Calculated properties

Compound  Space group  Case  Functional  Remark  Result
amorphous form of Ga2O3  -  O atom (neighbours Ga at 1.83 Å (which has 4 O), Ga at 1.88 Å (4 O), Ga at 2.02 Å (4 O); H at 2.23 Å; 2.1 Å from the defect) at an O vacancy holding one H (charge +1; as H on metal; the missing O was bonded to 3 Ga; nearest metals Ga at 1.7 Å, Ga at 1.9 Å, Ga at 2.3 Å, Ga at 3.0 Å and Ga at 3.7 Å)  r²SCAN  such values missed their lab check; a learned potential made the glass  quadrupole coupling C_Q of ¹⁷O 5.14 MHz; field-gradient asymmetry η 0.37
the aqueous oxidation of the Si-Si bond of SiF3-SiH2F (a cluster model of silicon) by H2O2  -  3 further explicit waters, etchant at 1 mol/L, multistep oxidation  LC-ωPBE-D3(BJ)/SMD//B3LYP-D4  this method missed its lab check; the change with temperature is unreliable  log10 of the Eyring rate per bond in s⁻¹ (80 °C, 1 mol/L of etchant) 2.5
bare Si(100) in the p(2×2) buckled-dimer reconstruction  -  surface Si atom (bonded to 3 Si, and to Zr of the adsorbate; 0.1 Å below the adsorbate-free surface's top heavy atom; one of 2 alike) beside intact adsorbed Zr(NEtMe)4, coverage 0.42 per nm²  r2SCAN ΔSCF on r2SCAN+rVV10 geometries  its lab check passed, but had no case like this; partly dissociated, with a bond stretched by over 18%  core-level Si 2p3/2 binding energy (from the vacuum level of the adsorbate-free surface, calibrated to one measured line) 103.43 eV; core-level Si 2p3/2 binding-energy shift (relative to the substrate's own line) -0.81 eV; initial-state part of the Si 2p3/2 shift (relative to the substrate's own line) -0.80 eV; final-state (screening) part of the Si 2p3/2 shift (relative to the substrate's own line) -0.01 eV
bare tetragonal SrTiO3(001), SrO-ended  -  ordered monolayer of the carboxylic acid C19H38O2 (R-COOH → RCOO* + H*, R = octadecyl, H* on a surface anion), 4.95 molecules per nm², 3 per cell  optB88-vdW on rev-vdW-DF2 geometries  this kind of calculation missed its lab check; such changes were mostly too negative  change in work function on coating (the step in the vacuum level, with no band bending) 2.05 eV
single Hf atom adsorbed at a close-packed step of Ag(100)  -  -  GGA-PBEsol  the adatom is metastable, as it's lower once it enters or rearranges the surface  energy at the step's foot relative to the terrace -0.690 eV
4H-carborundum  -  substitutional fluorine impurity at the carbon site paired with a substitutional titanium impurity at the silicon site, 4H polytype, charge 0, spin 1/2, on the hexagonal site of Si and the quasi-cubic site of C, about Cs symmetry, nucleus: Ti with 3 C at 1.99 to 2.08 Å and 1 F at 2.02 Å, part of the defect and with the most spin  DD-PBE0 on HSE06 geometries  transition-metal guests' couplings missed their lab check; much of the isotropic part may be the PAW potential's error; the orbital term is left out, and may be large  isotropic ⁴⁷Ti hyperfine coupling a 11.5 MHz
regular O atom (as a self-trapping site) near the interface of amorphous Al2O3 on amorphous InGa3Zn2O8  -  1.9 Å into the amorphous Al2O3 from interface 2, at a site bonded to 2 Al  HSE  one site in one model; shallow levels aren't counted  stable charge with the Fermi level at the VBM of amorphous InGa3Zn2O8 2 e; stable charge with the Fermi level at the CBM of amorphous InGa3Zn2O8 0.00 e
In-Zn-O in the amorphous phase (In:Zn at. ratio 5:1)  -  O atom (neighbours In at 2.17 Å (which has 6 O), In at 2.18 Å (4 O), In at 2.21 Å (6 O), In at 2.25 Å (5 O); 2.41 Å from the defect) at an O vacancy (charge 0; the missing O was bonded to 4 In; nearest metals In at 1.9 Å, In at 1.9 Å, In at 2.3 Å, In at 2.4 Å and In at 3.8 Å)  r2SCAN ΔSCF  not checked against measurements; a learned potential made the glass; it may ionize in a larger cell  core-level O 1s binding-energy shift (relative to its element's mean in the defect-free film) 0.38 eV
bare Ru(0001)  -  O atom (bonded to H and C, and to Ru of the surface; donating an H bond to O) of intact adsorbed 2,2,6,6-tetramethyl-3,5-heptanedione (enol), coverage 0.63 per nm²  RPBE ΔSCF on r2SCAN+rVV10 geometries  its lab check passed, but had no case like this  core-level O 1s binding energy (from the Fermi level, calibrated to one measured line) 531.97 eV
TaH2(CH3)3···SiH3Cl product complex formed by gas-phase ligand exchange between TaH(CH3)3Cl and SiH4  -  singlet  PBE0-D3(BJ)//ωB97X-D3(BJ)  not checked against measurements  enthalpy at 298 K relative to the separated reactants -4.8 kJ/mol
cubic indium monophosphide  F-43m, No. 216  substitutional oxygen impurity at the phosphorus site, charge +1, Td symmetry, local vibrational mode: the only one, 3-fold degenerate, in a phonon gap  r²SCAN  its lab check passed, but had no case like this  isotope shift of the harmonic wavenumber (¹⁸O in place of ¹⁶O at the defect's O) -10.7 cm-1
alpha-cristobalite SiO2 (101) surface carrying 4.9 × 10¹⁴ single silanols/cm²  -  band of the Si-O stretch of OH bonded to Si (mixed with the motion of the slab's own bonds; 3 modes per cell) at the reacting site after the step O-HfCl3* + HCOOH → O-HfCl2(O2CH)* + HCl (earlier: HfCl4 binds at O-H and loses Cl as HCl), 1.6 nm² cell  r2SCAN+rVV10  such values missed their lab check in r2SCAN+rVV10; the product may have lower forms  harmonic wavenumber (intensity-weighted mean) 960 cm-1; harmonic wavenumber with D in place of H 947 cm-1
a-Al2O3/a-SiO2 stack  -  O atom (bonded to 3 Al at 1.81 to 1.95 Å; 2.0 Å from the defect's centre; 3.0 Å into the amorphous Al2O3 from the interface) at an O vacancy (charge +2; 3.7 Å into the amorphous Al2O3 from the interface) in a stack  PBEsol ΔSCF on HSE06 geometries  atoms' shifts narrowly missed their lab check; one small model of the interface; includes a wider rearrangement of the stack  core-level O 1s binding-energy shift (relative to the mean line inside the amorphous Al2O3 without the defect) 0.92 eV; initial-state part of the O 1s shift (relative to the mean line inside the amorphous Al2O3 without the defect) 1.21 eV; final-state (screening) part of the O 1s shift (relative to the mean line inside the amorphous Al2O3 without the defect) -0.29 eV
Ti  P63/mmc  Os on Ti's site at the top of the slip by 1/3[-12-10] on (10-10)  RPBE on r2SCAN geometries  not checked against measurements; a lower structure may be missing  segregation energy (on the site nearest the fault plane, negative if bound) -0.332 eV; segregation energy (on the lowest site near the fault, negative if bound) -0.586 eV
NiAl (nickel monoaluminide)  Pm-3m, No. 221  one I atom captured by the Ni monovacancy, I next to 8 Al and 6 Ni, including the vacancy's formation, I taken from HI with release of H2, removed Ni referred to the pure element  RPBE on rescaled r2SCAN geometries  not checked against measurements  solution energy (without zero-point energy) 6.41 eV; solution energy (with zero-point energy from r2SCAN) 6.43 eV
aqueous conversion of [Y(C4H3O6)(H2O)6] (capped square antiprismatic, singlet, ligand bound by 1 alcohol O and 2 carboxyl O, protonated at alcohol O) to [Y(C4H3O6)(H2O)5] (dodecahedral, singlet, ligand bound by 1 alcohol O and 2 carboxyl O, protonated at alcohol O)  -  balanced by liquid water; ligand, in any protonation state: L-tartrate  PBE0-D3(BJ)/SMD//B3LYP-D4 with no outer waters  not checked against measurements  standard Gibbs energy change at 25 °C -14.7 kJ/mol
single W adatom on Ta(110) with Mg in a quarter of its top layer  -  -  RPBE  not checked against measurements; the adatom is metastable, as it's lower once it enters or rearranges the surface; the added element's arrangement is assumed  barrier for exchange with a surface atom 0.844 eV
antipolar orthorhombic (Pbca) ZrO2 co-doped with 3.12 cat.% Ca and 6.25 cat.% Nb  -  stress-free, one quasi-random Zr29Nb2CaO64 cell  r²SCAN  not checked against measurements  shortest edge of the pseudocubic cell 5.041 Å; middle edge of the pseudocubic cell 5.099 Å; longest edge of the pseudocubic cell 5.267 Å
metathesis reaction RuCl4 + GeH4 → RuHCl3 + GeH3Cl in the gas phase  -  -  ωB97M-V//ωB97X-D3(BJ)  not checked against measurements; a ground state's spin is unsure  reaction enthalpy at 298 K -52.1 kJ/mol; Gibbs energy of reaction at 100 °C and 1 bar -61.4 kJ/mol; Gibbs energy of reaction at 200 °C and 1 bar -64.4 kJ/mol; Gibbs energy of reaction at 300 °C and 1 bar -67.5 kJ/mol; Gibbs energy of reaction at 400 °C and 1 bar -70.6 kJ/mol
hydrogen abstraction from HCOOH* by acac*, yielding HCOO* and Hacac*, on Ir(100)  -  Hacac: acetylacetone (enol), acac: acetylacetonate  RPBE//rev-vdW-DF2  the barrier may be too low, as DFT didn't follow the whole path; a lower minimum lies just before the saddle  activation barrier from the separately adsorbed reactants 0.53 eV
TaC  Fm-3m  free-standing 0.67 nm thick (100) film, 3 atomic layers  PBEsol on rescaled r2SCAN geometries  this method missed its lab check on elements' work functions  work function 3.58 eV
RhSi  Pnma  interstitial I, most stable site, I takes a site of Si and pushes that atom out, I next to 6 Rh and 4 Si, host Si displaced off the lattice sites, I taken from I2 gas  r²SCAN  not checked against measurements; the lowest interstitial has a host atom off its site, which may take a high barrier to reach; the small cell strains the interstitial, raising its energy  solution energy (without zero-point energy) 5.96 eV; solution energy (with zero-point energy) 5.99 eV
Ga-Zn-O in the amorphous phase (Ga:Zn at. ratio 2:1)  -  O atom (bonded to 2 Ga and 1 Zn; 2.74 Å from the defect) at an O vacancy with one H 3.5 Å away (charge -1; as H on metal; the missing O was bonded to 2 Ga and 1 Zn; the metals nearest to the vacant site are Ga at 1.3 Å, Ga at 1.8 Å, Zn at 2.1 Å, Ga at 3.2 Å and Ga at 3.5 Å)  r²SCAN  not checked against measurements; a learned potential made the glass; metals trap two of the electrons; without the cell's charged background, about 0.2 eV higher per unit of positive charge; with the core hole its sign may differ  initial-state O 1s binding-energy shift (relative to its element's mean in the defect-free film) -0.22 eV; initial-state O 1s binding-energy shift (relative to the same atom without the defect) -0.18 eV
amorphous InGaZnO4 with 6.9 OH per nm²  -  band of the Ga-O stretch of O bonded to Ga and Si (mixed with the Si-O stretch of O bonded to Ga and Si; 2 modes per cell) at the reacting site after the step O-H* + O-SiH2(NHtBu)* → (O)2SiH2* + tBuNH2 (earlier: SiH2(NHtBu)2 binds at O-H and loses NHtBu as tBuNH2), 1.2 nm² cell  rev-vdW-DF2  such values missed their lab check in r2SCAN+rVV10; one small patch, and a learned potential made the glass; the product may have lower forms  harmonic wavenumber (intensity-weighted mean) 520 cm-1